Compound & Space group & System & Method & Remark & Result \\
\hline
Zr2CN & I41/amd & - & rVV10 & - & near-Fermi-level density of states (DOS, window half-width ≈ 0.2 eV) 0.250 states/eV per atom \\
TiMoS2Te2 & P3m1 & +1.5% shear strain between [11-20] and [0001] & SCAN+rVV10 & - & near-Fermi-level density of states (DOS, window half-width ≈ 0.2 eV) 0.253 states/eV per atom; strain energy E$_{s}$ -0.381 meV/atom; shearing stress (τ) 0.113 GPa \\
In$_{2}$Ir$_{3}$Zr$_{2}$ & R$\bar{3}$m, #166 & - & HSE06 & - & near-Fermi-level density of states (DOS, window half-width ≈ 0.2 eV) 0.211 states/eV per atom; G$_{VRH}$ 63.65 GPa; polycrystalline Young's modulus (Hill) 169.4 GPa; second-order elastic constant C$_{11}$ 277.1 GPa; second-order elastic constant C$_{12}$ 123.3 GPa; second-order elastic constant C$_{13}$ 111.1 GPa \\
Al$_{2}$VHf & I4/mmm, #139 & - & HISS & - & near-Fermi-level density of states (DOS, window half-width ≈ 0.2 eV) 0.393 states/eV per atom; ⟨v$_{F}$⟩ 5.349 10⁵ m/s \\
AuAsTe4 & C2/m & at 3 GPa & HSE06 & - & near-Fermi-level density of states (DOS, window half-width ≈ 0.2 eV) 0.440 states/eV per atom \\
AlNi$_{6}$Hf & P$\bar{6}$m2, #187 & with the lattice vectors of HfNi$_{6}$Sn & PBEsol & doubtful: the average over energy may be far from the value at the Fermi level itself, and can even change the other way & near-Fermi-level density of states (DOS, window half-width ≈ 0.2 eV) 0.991 states/eV per atom \\
Co$_{2}$CaSi$_{2}$ & I4/mmm, #139 & +2.4% (001) biaxial strain, out-of-plane dimension fixed & PBEsol & - & near-Fermi-level density of states (DOS, window half-width ≈ 0.2 eV) 0.517 states/eV per atom; strain energy E$_{s}$ 16.33 meV/atom; average in-plane stress (tensile positive) 6.948 GPa \\
Mg2AuAg & P4/mmm & - & HSE06 & - & near-Fermi-level density of states (DOS, window half-width ≈ 0.2 eV) 0.251 states/eV per atom; ⟨v$_{F}$⟩ 12.67 10⁵ m/s \\